First-principles data

compound  case  functional  remark  (+1/0) charge transition level above the VBM of amorphous InGa$_{3}$Zn$_{2}$O$_{8}$ [eV]
near-interfacial H_i defect in an a-HfO$_{2}$/a-InGa$_{3}$Zn$_{2}$O$_{8}$ stack  1.4 Å into the amorphous InGa3Zn2O8 from interface 1, bonded to 1 O at charge +1, bonded to 1 In + 1 Zn at charge -1  HISS  one site in one model; one charge is only metastable; the same calculation in HSE06 missed its lab check  6.54